DFT results

crystal & symmetry & theory & result \\
\hline
C₈H₁₈N₁₀S₂ & P1̄ & r2SCAN+rVV10 & electric field gradient V_zz at S -18.5 ×10²¹ V/m²; asymmetry parameter of the electric field gradient at S 0.05; unsigned quadrupole coupling constant (QCC) of S 31.0 MHz; max. NQR freq. (S) 15.5 MHz \\
TiPt₆Al & P4/mmm & r2SCAN & electric field gradient V_zz at Ti 0.38 ×10²¹ V/m²; asymmetry parameter of the electric field gradient at Ti 0.00; unsigned quadrupole coupling constant (QCC) of Ti 2.28 MHz; max. NQR freq. (Ti) 0.488 MHz; electric field gradient V_zz at Al 0.07 ×10²¹ V/m²; asymmetry parameter of the electric field gradient at Al 0.00 \\
CaPbAc₂O₆ & P2₁/c & r2SCAN & electric field gradient V_zz at Ac -28.8 ×10²¹ V/m²; asymmetry parameter of the electric field gradient at Ac 0.32 \\
Rb₂CdP₂Se₆ & P2₁/c & r2SCAN+rVV10 & electric field gradient V_zz at P 0.50 ×10²¹ V/m²; asymmetry parameter of the electric field gradient at P 0.80 \\
Ti₄RhN₂ & Cmcm & r2SCAN & electric field gradient V_zz at Rh -9.17 ×10²¹ V/m²; asymmetry parameter of the electric field gradient at Rh 0.80; electric field gradient V_zz at N 0.09 ×10²¹ V/m²; asymmetry parameter of the electric field gradient at N 0.42; unsigned quadrupole coupling constant (QCC) of N 0.044 MHz; max. NQR freq. (N) 0.038 MHz \\
CeBiOS2 & P4/nmm & r2SCAN+rVV10 & electric field gradient V_zz at Bi -20.3 ×10²¹ V/m²; asymmetry parameter of the electric field gradient at Bi 0.19; unsigned quadrupole coupling constant (QCC) of Bi 207 MHz; max. NQR freq. (Bi) 34.4 MHz; electric field gradient V_zz at O 0.46 ×10²¹ V/m²; asymmetry parameter of the electric field gradient at O 0.38 \\
CaMn₂Si₂C & P4/mmm & r2SCAN & electric field gradient V_zz at Ca -1.37 ×10²¹ V/m²; asymmetry parameter of the electric field gradient at Ca 0.00; unsigned quadrupole coupling constant (QCC) of Ca 1.36 MHz; max. NQR freq. (Ca) 0.290 MHz; electric field gradient V_zz at Mn 5.80 ×10²¹ V/m²; asymmetry parameter of the electric field gradient at Mn 0.99 \\
Y3Mg3Zn2Ga & P-62m & r2SCAN & electric field gradient V_zz at Y 4.84 ×10²¹ V/m²; asymmetry parameter of the electric field gradient at Y 0.91; electric field gradient V_zz at Mg 0.35 ×10²¹ V/m²; asymmetry parameter of the electric field gradient at Mg 0.65; unsigned quadrupole coupling constant (QCC) of Mg 1.70 MHz; max. NQR freq. (Mg) 0.477 MHz \\
CsSb₂ & C2/m & r2SCAN+rVV10 & electric field gradient V_zz at Cs -10.7 ×10²¹ V/m²; asymmetry parameter of the electric field gradient at Cs 0.40; unsigned quadrupole coupling constant (QCC) of Cs 0.887 MHz; max. NQR freq. (Cs) 0.187 MHz \\
YCuHfS₄ & Imma & r2SCAN & electric field gradient V_zz at Y 2.37 ×10²¹ V/m²; asymmetry parameter of the electric field gradient at Y 0.26; electric field gradient V_zz at Cu 0.67 ×10²¹ V/m²; asymmetry parameter of the electric field gradient at Cu 0.65; unsigned quadrupole coupling constant (QCC) of Cu 3.59 MHz; max. NQR freq. (Cu) 1.92 MHz \\
Pu2SbTe & P4/mmm & r2SCAN+rVV10 & electric field gradient V_zz at Sb 1.21 ×10²¹ V/m²; asymmetry parameter of the electric field gradient at Sb 0.00; unsigned quadrupole coupling constant (QCC) of Sb 15.9 MHz; max. NQR freq. (Sb) 4.78 MHz; electric field gradient V_zz at Te -1.55 ×10²¹ V/m²; asymmetry parameter of the electric field gradient at Te 0.00 \\
SrPt₂SnGe & P4/nmm & r2SCAN & electric field gradient V_zz at Sr 1.89 ×10²¹ V/m²; asymmetry parameter of the electric field gradient at Sr 0.00; unsigned quadrupole coupling constant (QCC) of Sr 14.0 MHz; max. NQR freq. (Sr) 2.33 MHz; electric field gradient V_zz at Sn -13.2 ×10²¹ V/m²; asymmetry parameter of the electric field gradient at Sn 0.00 \\
CaHf₅N₆ & C2/m & r2SCAN & electric field gradient V_zz at Ca -0.35 ×10²¹ V/m²; asymmetry parameter of the electric field gradient at Ca 0.41; unsigned quadrupole coupling constant (QCC) of Ca 0.347 MHz; max. NQR freq. (Ca) 0.073 MHz \\
NaPtPb₂ & Cmcm & r2SCAN & electric field gradient V_zz at Na -0.99 ×10²¹ V/m²; asymmetry parameter of the electric field gradient at Na 0.71; unsigned quadrupole coupling constant (QCC) of Na 2.49 MHz; max. NQR freq. (Na) 1.34 MHz; electric field gradient V_zz at Pb 18.9 ×10²¹ V/m²; asymmetry parameter of the electric field gradient at Pb 0.34 \\
CrNiRhIr & Pmm2 & r2SCAN & electric field gradient V_zz at Cr -2.08 ×10²¹ V/m²; asymmetry parameter of the electric field gradient at Cr 0.26; unsigned quadrupole coupling constant (QCC) of Cr 7.53 MHz; max. NQR freq. (Cr) 3.81 MHz; electric field gradient V_zz at Ni 2.62 ×10²¹ V/m²; asymmetry parameter of the electric field gradient at Ni 0.19 \\
FrTi3F9 & C2/m & r2SCAN+U & electric field gradient V_zz at Fr 9.53 ×10²¹ V/m²; asymmetry parameter of the electric field gradient at Fr 0.26 \\
CuCoFeF₆ & P4₂nm & r2SCAN+U & electric field gradient V_zz at Cu 23.3 ×10²¹ V/m²; asymmetry parameter of the electric field gradient at Cu 0.25; unsigned quadrupole coupling constant (QCC) of Cu 124 MHz; max. NQR freq. (Cu) 62.6 MHz; electric field gradient V_zz at Co -9.31 ×10²¹ V/m²; asymmetry parameter of the electric field gradient at Co 0.32 \\
LaPt2CuGa & I-4m2 & r2SCAN & electric field gradient V_zz at La 10.1 ×10²¹ V/m²; asymmetry parameter of the electric field gradient at La 0.00; unsigned quadrupole coupling constant (QCC) of La 50.1 MHz; max. NQR freq. (La) 10.7 MHz; electric field gradient V_zz at Cu 0.33 ×10²¹ V/m²; asymmetry parameter of the electric field gradient at Cu 0.00 \\
C13H13Cl3N2OPt & P-1 & r2SCAN+rVV10 & electric field gradient V_zz at O -17.2 ×10²¹ V/m²; asymmetry parameter of the electric field gradient at O 0.23; unsigned quadrupole coupling constant (QCC) of O 10.6 MHz; max. NQR freq. (O) 3.16 MHz \\
Ni4PdAu & F-43m & r2SCAN & electric field gradient V_zz at Ni 1.72 ×10²¹ V/m²; asymmetry parameter of the electric field gradient at Ni 0.00; unsigned quadrupole coupling constant (QCC) of Ni 6.74 MHz; max. NQR freq. (Ni) 3.37 MHz; electric field gradient V_zz at Pd 0.00 ×10²¹ V/m²; electric field gradient V_zz at Au 0.00 ×10²¹ V/m² \\
TlCuZrTeS₂ & Cmcm & r2SCAN+rVV10 & electric field gradient V_zz at S 2.95 ×10²¹ V/m²; asymmetry parameter of the electric field gradient at S 0.30; unsigned quadrupole coupling constant (QCC) of S 4.96 MHz; max. NQR freq. (S) 2.51 MHz \\
Ca₂Zn₂Al & Immm & r2SCAN & electric field gradient V_zz at Ca 1.06 ×10²¹ V/m²; asymmetry parameter of the electric field gradient at Ca 0.59; unsigned quadrupole coupling constant (QCC) of Ca 1.04 MHz; max. NQR freq. (Ca) 0.216 MHz; electric field gradient V_zz at Zn -2.83 ×10²¹ V/m²; asymmetry parameter of the electric field gradient at Zn 0.72 \\
Li₂MgMnBr₆ & R3 & r2SCAN+U & electric field gradient V_zz at Mg 0.015 ×10²¹ V/m²; asymmetry parameter of the electric field gradient at Mg 0.00; unsigned quadrupole coupling constant (QCC) of Mg 0.071 MHz; max. NQR freq. (Mg) 0.021 MHz; electric field gradient V_zz at Mn 0.01 ×10²¹ V/m²; asymmetry parameter of the electric field gradient at Mn 0.00 \\
Sr₃Pt₃Zn & Cmcm & r2SCAN & electric field gradient V_zz at Zn 9.46 ×10²¹ V/m²; asymmetry parameter of the electric field gradient at Zn 0.66; unsigned quadrupole coupling constant (QCC) of Zn 27.9 MHz; max. NQR freq. (Zn) 7.80 MHz \\